Computed values

Calculations on the nearest metal to an H on metal at an O vacancy holding one H (charge +1) in reduced-density amorphous InGaZnO₄ (ρ = 5.53 g cm⁻³) with LAK ΔSCF on r2SCAN geometries (remark: not checked against measurements; a learned potential made the glass; without the cell's charged background, about 0.2 eV higher per unit of positive charge; some sites include a lasting rearrangement of the glass) yield a core-level Ga 2p binding-energy shift (relative to its element's mean in the defect-free film, mean over 14 sites where that is Ga) of 0.21 eV, a core-level Ga 2p binding-energy shift (relative to its element's mean in the defect-free film, lowest of 14 sites where that is Ga) of -0.39 eV, a core-level Ga 2p binding-energy shift (relative to its element's mean in the defect-free film, highest of 14 sites where that is Ga) of 0.87 eV, a core-level Ga 2p binding-energy shift (relative to its element's mean in the defect-free film, mean over the 11 sites where it's bonded to 3 O and 1 H) of 0.22 eV, a core-level Ga 2p binding-energy shift (relative to its element's mean in the defect-free film, mean over the 3 sites where it's bonded to 4 O and 1 H) of 0.19 eV and a core-level Zn 2p binding-energy shift (relative to its element's mean in the defect-free film, mean over 4 sites where that is Zn) of 0.64 eV.
With rev-vdW-DF2//r2SCAN+rVV10, we obtain for the reaction Ru(dmbd)(CO)3 → Ru(dmbd)(CO)2* + CO (Ru(dmbd)(CO)3 = tricarbonyl(2,3-dimethylbutadiene)ruthenium) on wurtzite CoO(0001) with 5.7 bridging OH per nm² (a model of cobalt's native oxide) (1.40 nm² cell) (remark: r2SCAN+rVV10 missed its lab check on barriers; a lower path may exist; this method nearly closes the oxide's gap) an activation barrier (from the adsorbed state) of 1.04 eV and a transition-state energy (relative to the separated reactants) of 0.54 eV.
With optB88-vdW//rev-vdW-DF2, we obtain for the reaction Al(CH3)2* → Al(CH3)* + CH3* on Mo(321) (remark: the same calculation in rev-vdW-DF2 missed its lab check) an activation barrier from the adsorbed reactant of 0.03 eV.
Calculations on a Ga monovacancy (VGa) in monoclinic Ga₂O₃ (Ga site type: 4 × O at mean 1.84 Å, spin polarization 3 μB at q = +2 and 2 μB at q = +1) with r²SCAN (remark: the same atoms are lower as another defect; the spin is unsure; one charge would lose its carrier to a band; other motions may carry the capture; the carrier moves to other atoms on the way, and a lower barrier may exist; one vibration describes it poorly; from an extrapolated curve; such barriers missed their lab check, and real ones can be far lower) yield a Marcus capture barrier (electron capture at charge +2) of 0.61 eV.
With HSE06 on r2SCAN geometries, we obtain for an O atom (bonded to 1 In and 3 Zn; 2.66 Å from the defect) at an O vacancy holding two H (charge 0; as two H on metals; the missing O was bonded to 2 In and 2 Zn; nearest metals Zn at 1.8 Å, In at 2.2 Å, In at 2.4 Å, Zn at 3.0 Å and Ga at 3.4 Å) in amorphous phase of In-Ga-Zn-O with 1:1:2 cation stoichiometry (remark: such values missed their lab check; a learned potential made the glass) a quadrupole coupling C_Q of ¹⁷O of 1.16 MHz.
With rev-vdW-DF2//r2SCAN+rVV10, we obtain for the reaction AsH3(g) → AsH2* + H* (dissociative adsorption) at the two atoms of one dimer (bare Ge and bare Ge) on clean 2×1 surface of pseudomorphic Ge₀.₈₇₅Sn₀.₁₂₅(001) with the Ge in-plane lattice parameter (in-plane strain −1.9%) (2.56 nm² surface cell) (remark: r2SCAN+rVV10 missed its lab check on barriers; one random arrangement of the alloy) an activation barrier (from the adsorbed state) of 0.74 eV, a transition-state energy (relative to the separated reactants) of 0.15 eV and a reverse barrier of 1.49 eV.
With RPBE + transition-state theory with r2SCAN vibrations, we obtain for Si vacancy in PdSi [Pnma] (remark: the same calculation in r2SCAN missed its lab check on diffusion in compounds) a log10 of the defect's own diffusion coefficient in cm²/s at 300 °C (along b) of -9.1.
With RPBE//r2SCAN+rVV10, we obtain for the etch step CCl4(g) → CCl3 (on 2 Re) + Cl (on 3 Re), where the CCl3 is held only through its Cl, with no bond from its C to the surface (CCl4 breaking its C-Cl bond) on (0001)-oriented rhenium with a clean surface (1.05 nm² surface cell) (remark: not checked against measurements; a far lower form of the product probably exists) a reaction energy (from the separated reactants to the product) of -0.76 eV.
Calculations on gas-phase InH₃(AsH₃) fragmentation yielding InH₃ and AsH₃ with PBE0-D3(BJ)//ωB97X-D3(BJ) (remark: not checked against measurements) yield a bond dissociation energy at 0 K of 0.35 eV.
Calculations on NiP [Pbca] (r2SCAN structure, axes a < c < b) with r²SCAN yield a ballistic conductance per area (across the (111) plane) of 0.283 ×10¹⁵ S/m².
Calculations on the gas-phase reaction Y(NMe2)3 + H2O → Y(NMe2)2(OH) + HNMe2 with PBE0-D3(BJ) (remark: not checked against measurements) yield a reaction enthalpy at 298 K of -72.0 kJ/mol and a reaction entropy at 298 K and 1 bar of 28 J/(mol K).
With PBE0-D3(BJ)//ωB97X-D3(BJ), we obtain for gaseous N2O (name: nitrous oxide) a vertical ionization energy of 12.84 eV and an adiabatic ionization energy of 12.77 eV.